Computed values

Crystal; Symmetry; Case; Method; Remark; Result
pristine (111) facet of Rh; -; ordered monolayer of the thiol C6H5F9S (R-SH → RS* + ½ H2, R = 1H,1H,2H,2H-perfluorohexyl), coverage 2.3 molecules nm⁻², 1 per surface cell; rev-vdW-DF2; -; "count of tail torsion angles in the gauche state 0 per cell; mean number of adsorbate–substrate bonds 3 per molecule; mean molecule–substrate sulfur–rhodium bond distance 2.50 angstrom"
a-ZrO2/a-Al2O3 stack; -; "O atom (bonded to 2 Zr at 1.98 to 2.03 Å with an angle of 139°; 5.3 Å from the defect's centre; 5.2 Å into the amorphous ZrO2 from the other interface) at an O vacancy (charge +1; spin moment 1 μB; 1.8 Å into the amorphous ZrO2 from the interface) in a stack"; HSE06 ΔSCF; "atoms' shifts narrowly missed their lab check; one small model of the interface; the mean of any spin-split line"; O 1s CLS vs. the same atom with the defect absent 0.16 eV
4H-SiC(0001) with every top-layer Si capped by one H; -; reaction Si-H* + ZnEt2 → Si-ZnEt* + C2H6 (ligand exchange on a hydrogen-ended surface), 0.98 nm² supercell; transition-state theory on HSE06-D3(BJ)//r²SCAN+rVV10; "not checked against measurements; on the hexagonally stacked one of this polytype's two terraces"; "log10 of the barrier-crossing rate in s⁻¹ per vacant site from the gas phase at 100 °C and 1 Torr -15.2; log10 of the barrier-crossing rate in s⁻¹ per vacant site from the gas phase at 200 °C and 1 Torr -11.6; log10 of the barrier-crossing rate in s⁻¹ per vacant site from the gas phase at 300 °C and 1 Torr -9.3; log10 of the barrier-crossing rate in s⁻¹ per vacant site from the gas phase at 400 °C and 1 Torr -7.7; log10 of the first-order rate constant in s⁻¹ for barrier crossing from the adsorbed state at 100 °C -10.3; log10 of the first-order rate constant in s⁻¹ for barrier crossing from the adsorbed state at 200 °C -5.4"
amorphous In-Ga-Zn oxide (In:Ga:Zn = 1:4:1); -; "Ga atom (with a share of the trapped electrons; neighbours O at 1.95, 2.01, 2.03 and 2.07 Å; nearest metal Ga at 2.54 Å; 1.68 Å from the defect) at an O vacancy (charge 0; the missing O was bonded to 2 Ga; nearest metals Ga at 1.7 Å, Ga at 1.7 Å, Zn at 2.7 Å, Ga at 2.9 Å and Zn at 3.1 Å)"; DFT (r2SCAN); a learned potential made the glass; defect-induced increase in the s-electron population of the atom's sphere 0.10
solution-phase reaction [WO3(OH)]⁻ + C2H5NO2 ⇌ [WO2(C2H4NO2)(OH)2]⁻ in water; -; ligand, in any protonation state: acetohydroxamate; r²SCAN-D4/SMD//B3LYP-D4 with 12 explicit outer waters; not checked against measurements, and ωB97M-V/SMD's mean absolute error on binding constants is 2.5 log units; log K value for the reaction at 25 °C 5.6
gallium zinc oxide (amorphous, 1 Ga per 2 Zn); -; "Ga atom (bonded to 4 O; 3.02 Å from the defect) at an O vacancy holding one H (charge +1; as H on metal; the missing O was bonded to 1 Ga and 3 Zn; nearest metals Zn at 1.8 Å, Zn at 1.9 Å, Zn at 2.8 Å, Ga at 3.0 Å and Zn at 3.2 Å)"; HSE06 on r²SCAN geometries; "such values missed their lab check; a learned potential made the glass; includes a lasting rearrangement of the glass"; nuclear quadrupole coupling constant C_Q of ⁷¹Ga 17.5 MHz
wurtzite AlN; P63mc; Sc on Al's site next to interstitial N, charge +2, spin 1/2, about Cs symmetry, nucleus: Al with 4 N at 1.83 to 1.93 Å, 1.93 Å from the atom with the most spin, mean of 2 alike; r²SCAN on HSE06 geometries; the isotropic part lacks core polarization; "²⁷Al isotropic hyperfine coupling constant 30.1 MHz; axial part b of the aluminum-27 hyperfine interaction (A∥ = A_iso + 2b) 7.60 MHz"
monoclinic ZrO2; P21/c; Ir on Zr's site, net spin 1 μB at charge 0 and 0 μB at charge -1; hybrid DFT (HSE06); such barriers missed their lab check, and real ones can be far lower; "electron capture barrier E_b (classical, CCD, initial charge state q = 0) 1.14 eV; activation barrier for capture of an electron at charge 0, Marcus model 1.07 eV"
hydroxyl-covered β-Ga2O3(010) slab with 5.8 terminal and 5.8 bridging OH per nm² of surface; -; "C atom (in C6H18N3Zr; bonded to 3 H and N; one of 6 alike) of the adsorbed product of the step O-H* + Zr(NMe2)4 → O-Zr(NMe2)3* + HNMe2, adsorbate coverage of 0.73 per nm²"; r²SCAN ΔSCF on r²SCAN+rVV10 geometries; "its lab check passed, but had no case like this; the product may have lower forms"; C 1s BE (vs. E_vac of the adsorbate-free surface, one-point calibration to experiment) 290.15 eV
Ga7AlAs8; F-43m; S on As's site, an ordered alloy, on the 16e site with 1 Al + 3 Ga neighbours at a mean 2.45 Å, in the growth that favours it most, with chemical potentials relative to the elements of -1.84 eV for S and -0.9 eV for As; r²SCAN with HSE06 band edges; not checked against measurements; "defect formation energy ΔH_D,q (q = +1, E_F = E_V) -0.04 eV; defect formation energy ΔH_D,q (q = -1, E_F = E_V) 3.59 eV; defect formation energy at mid-gap 0.70 eV"
amorphous mixed oxide of indium, gallium and zinc in the atomic proportions 3:1:1; -; "O atom (of a hydroxyl; neighbours In at 2.18 Å (which has 6 O), In at 2.23 Å (5 O), In at 2.32 Å (5 O); H at 0.998 Å; 1.0 Å from the defect) at interstitial H (charge +1; as a hydroxyl; nearest metals In at 2.6 Å, Ga at 2.7 Å, In at 2.7 Å, In at 2.9 Å and In at 3.0 Å)"; LAK with a full core hole on r²SCAN geometries; "such values missed their lab check; a learned potential made the glass"; "ΔE_onset (O K-edge XAS, relative to the same atom without the defect) 2.12 eV; O K-edge XANES centroid shift (same atom, with defect minus without) 0.95 eV"
SiCl4 + HBr → SiBrCl3 + HCl (gas-phase protonolysis); -; -; transition-state theory with Eckart tunneling on r²SCAN-D4//ωB97X-D3(BJ); the same calculation in ωB97M-V missed its lab check on rates; "log10 k_HPL at 100 °C (k in cm³/molecule/s) -34.6; log10 k_HPL at 200 °C (k in cm³/molecule/s) -30.0; log10 k_HPL at 300 °C (k in cm³/molecule/s) -26.9; log10 k_HPL at 400 °C (k in cm³/molecule/s) -24.7"
NiAl; Pm-3m; adsorbed atomic Cl on the (110) surface, unreconstructed, with the step along [1-11], on the vicinal (5 4 -1) surface with terraces 10.5 Å wide, one Cl per 9.9 Å of step, with Cl in the terrace's middle, bonded to 1 Ni of the terrace and 2 Al of the terrace; DFT (PBEsol); not checked against measurements; energy relative to the most stable terrace site 0.05 eV
interstitial O defect in the near-interface region of an amorphous HfO2/monolayer MoS2 stack; -; 3.7 Å into the amorphous HfO2 from interface 2, bonded to 1 Hf + 1 O at charge +1, bonded to 3 Hf at charge -2, Fermi level at the VBM of monolayer MoS2, against O2 molecules; HSE06+D3(BJ); "one site in one model; its depth differs with its charge; not checked against measurements"; "defect formation energy E_f for q = +1 0.91 eV; defect formation energy E_f for q = -2 3.29 eV"
N vacancy near the interface of SiO2 on Si3N4 (model 2); -; layer: amorphous Si3N4, distance from interface 2: 2.2 Å, bonded atoms: 3 Si; TASK; "one site in one model; not converged with the cell's size; the same calculation in HSE06 missed its lab check"; "U_eff = E(q+1) + E(q−1) − 2E(q) at q = +2 -2.19 eV; U_eff = E(q+1) + E(q−1) − 2E(q) at q = +1 2.84 eV"
5-layer stack of InSe in AbbA BccB AbbA CaaC AbbA stacking; -; anion positions in capital letters, lowest atomic plane first; rev-vdW-DF2 with spin-orbit coupling; not checked against measurements; "change in average atomic-site electrostatic potential from layer 1 to layer 2 (numbered from the bottom up) 10.2 mV; change in average atomic-site electrostatic potential from layer 2 to layer 3 (numbered from the bottom up) 12.7 mV; change in average atomic-site electrostatic potential from layer 3 to layer 4 (numbered from the bottom up) 7.6 mV; change in average atomic-site electrostatic potential from layer 4 to layer 5 (numbered from the bottom up) -32.9 mV"
normal Si–N bond at the polar-face nitrided SiO2/4H-SiC interfaces; -; 1.2 Å into the 4H-SiC from interface 2, the C face, (000-1), of 4H-SiC against nitrided SiO2, total charge 0, reaction: among the atoms of Si-N + H2O, a step that breaks O-H and forms N-H and Si-O; hybrid DFT (HSE06); "one path at one site in one model; not checked against measurements"; ΔE_rxn 0.10 eV
ferroelectric orthorhombic HfO2; -; pair made of an oxygen monovacancy and titanium substituting for hafnium (VO–TiHf), charge +1, spin 1/2, on the O site with 4 Hf at a mean 2.18 Å, about C1 symmetry, nucleus: Hf with 7 O at 2.09 to 2.24 Å, 3.69 Å from the atom with the most spin; r²SCAN on HSE06 geometries; "hardly checked against measurements for such a metal; the electron may be partly the host's own; the isotropic part lacks core polarization"; "¹⁷⁷Hf Fermi contact hyperfine interaction 10.2 MHz; dipolar ¹⁷⁷Hf hyperfine coupling constant T (A∥ = a_iso + 2T) 0.43 MHz"
AlN:S (P6_3mc, N_S = 6.7×10²⁰ cm⁻³, substitutional on 1.39% of the N sublattice); -; neutral dopants repeated periodically, r2SCAN lattice constants of the undoped host, site symmetry m (C_s), SOC neglected; DFT (r2SCAN); not checked against measurements; "majority-spin energy shift due to doping of the lowest-lying state of the split conduction band bottom -1.007 eV; spectral weight of the lowest-energy component of the split conduction band edge E_c for majority-spin electrons 13 %; doping-induced shift of the second-lowest sublevel of the split conduction band edge (majority spin) 0.101 eV; SW of the second-lowest conduction-band-edge sublevel, majority spin 84 %"
amorphous La2Si2O7; -; one triplet O2 molecule, at one cell's bottleneck, in a ring of 4 La and 4 O atoms, centred 1.38 Å from the nearest atom of the undisturbed glass, closest contact O to O 2.40 Å; r²SCAN+rVV10; "not checked against measurements; a learned potential made the glass; bonds of the glass change; the search can miss sites where the gas takes an electron or reacts"; "activation energy of permeability (peak of the lowest-barrier path across the glass, gas-phase reference) 1.66 eV; energy barrier for diffusion along the easiest path through the glass (highest point minus lowest-energy site) 1.21 eV; ΔZPE (permeation barrier) 0.05 eV"
B(CH3)(NH2)2 + NH3 → B(NH2)3 + CH4 (gas-phase protonolysis); -; -; transition-state theory with Eckart tunneling on CCSD(T)//ωB97X-D3(BJ); the same calculation in ωB97M-V missed its lab check on rates; "log10 k_HPL at 100 °C (k in cm³/molecule/s) -42.0; log10 k_HPL at 200 °C (k in cm³/molecule/s) -36.1; log10 k_HPL at 300 °C (k in cm³/molecule/s) -32.1; log10 k_HPL at 400 °C (k in cm³/molecule/s) -29.2"
(110) surface of silicon with every outermost atom terminated by a single hydrogen atom; -; etch step (*Si)(*SiH)2Si• + CF3I(g) → (*Si)(*SiH)2SiI + CF3(g) (the dangling bond taking I from CF3I), 1.25 nm² surface cell; HSE06-D3(BJ)//r²SCAN+rVV10; its k-points omit Γ, so the gap may be too wide; "theoretical thin-slab energy gap before the reaction step, taking surface states into account 1.57 eV; E_HOMO (slab, before reaction, vs. vacuum) -5.28 eV; E_LUMO − E_vac of the slab before reaction -3.71 eV; theoretical thin-slab E_gap incl. surface states after reaction and desorption of any volatile product 2.50 eV; highest occupied eigenvalue of the reacted slab, referenced to the vacuum level, with no gas-phase products present -5.71 eV; position of the slab's lowest empty electronic level after the step and loss of any gaseous product (vacuum level set to zero) -3.21 eV"
α-quartz SiO2(10-10) surface with 7.6 vicinal silanols/nm²; -; band of the O-H stretch of hydrogen-bonded OH bonded to Si (3 modes per cell) at the reacting site before the step O-H* + HfCl4 → O-HfCl3* + HCl, cell area 1.3 nm²; rev-vdW-DF2; such values missed their lab check in r2SCAN+rVV10; harmonic vibrational frequency (intensity-weighted average) 3244 cm-1
RhClI2 + HI → RhI3 + HCl (gas-phase protonolysis); -; -; CCSD(T)//ωB97X-D3(BJ); "the same calculation in ωB97M-V missed its lab check on transition metals' reaction enthalpies; a ground state's spin is unsure"; reaction enthalpy ΔH_r (298 K) -62.8 kJ mol⁻¹
amorphous mixed oxide of indium, gallium and zinc in the atomic proportions 10:1:1; -; Ga atom (bonded to 4 O at 1.84 to 1.91 Å), pristine, quenched model 7; r²SCAN with semicore states; "such values missed their lab check; a learned potential made the glass; the sign means little, as η is near 1"; nuclear quadrupole coupling constant C_Q of ⁷¹Ga -13.9 MHz
cyclo[CH(SiCl)CHCHCHCH] adsorbed on Sc/Si-terminated ScSi(010) (axes c < a < b); -; -; RPBE//rev-vdW-DF2; "the same calculation in rev-vdW-DF2 missed its lab check; some starts fell apart, so it may be short-lived"; formation energy ΔE_f with respect to gaseous HCl, SiH4, CH4 and H2 5.84 eV
OH- and H-passivated Ge(100)-2×1 (one of each per dimer, OH lining one side of the row and H the other); -; "C atom (in CHO; bonded to H and O, and to O of the surface) of reacted CO (turned into CHO2 (with OH from the slab, on Ge)), adsorbate coverage of 0.78 per nm²"; r²SCAN ΔSCF on r²SCAN+rVV10 geometries; "not checked against measurements; other products may be lower; less sure, as electrons probably drifted into a level that the hole pulls down"; "C 1s BE shift (reference: C attached to O in CO vapor) -3.58 eV; C 1s BE shift due to final-state effects, referenced to C bound to O in CO vapor -4.53 eV"
B at the coincidence interface of Ru(0001) with Ti(0001); -; one solute atom per 1.01 nm², matched at 16:13 surface cells, rotated by 13.9°, Ti strained by 2.2% and 2.2%; RPBE; "the same calculation in r2SCAN missed its lab check; an idealized interface, with no sites tried inside the Ti; the conductor would break within itself first"; Rice-Wang strengthening energy per solute atom (positive = strengthening, negative = embrittling), solute remaining on the Ti surface 0.29 eV
near-interfacial O vacancy in the am-Al2O3/ZnO(11-20) heterostructure; -; 5.6 Å inside the ZnO layer from interface no. 2, 4-fold Zn coordination; DFT (r2SCAN); "one site in one model; a metastable level in HSE06; the same calculation in HSE06 missed its lab check"; "trap energy E_T − E_V for the +2/+1 transition, with respect to the ZnO valence band 0.97 eV; trap energy E_T − E_V for the +1/0 transition, with respect to the ZnO valence band 0.38 eV"
amorphous mixed oxide of indium, gallium and zinc in the atomic proportions 3:2:1; -; "In atom (bonded to 5 O; 3.99 Å from the defect) at an O vacancy (charge 0; the missing O was bonded to 3 In and 1 Ga; nearest metals In at 1.9 Å, In at 2.1 Å, In at 2.4 Å, Ga at 2.4 Å and Ga at 3.7 Å)"; DFT (r2SCAN); "such values missed their lab check, which had only other elements; a learned potential made the glass; it may ionize in a larger cell"; "¹¹⁵In NQCC (C_Q) 71 MHz; EFG tensor asymmetry 0.88"
Ta(CH3O)2Cl3 + CH3OH → Ta(CH3O)3Cl2 + HCl (gas-phase protonolysis); -; -; transition-state theory with Eckart tunneling on ωB97M-V//ωB97X-D3(BJ); "this method missed its lab check on rates; overstated, as the saddle lies below the reactants"; "log10 of the per-collision reaction probability at 100 °C in the high-pressure limit -3.8; log10 of the per-collision reaction probability at 200 °C in the high-pressure limit -4.1; log10 of the per-collision reaction probability at 300 °C in the high-pressure limit -4.2; log10 of the per-collision reaction probability at 400 °C in the high-pressure limit -4.3"
Si dangling bond back-bonded to two Si and one O near the HfSiO4/Si(001) interface; -; 0.7 Å into the Si from interface 1, the upper (001) face of Si against HfSiO4, total charge +1, reaction: Si-H → bare Si + H in a nearby bond; HISS; "one path at one site in one model; the same calculation in HSE06 missed its lab check"; "transition-state energy relative to the neutral passivated site and a hole at the silicon valence-band edge 2.40 eV; final-state energy relative to the neutral passivated site and a hole at the Si valence-band maximum 1.50 eV"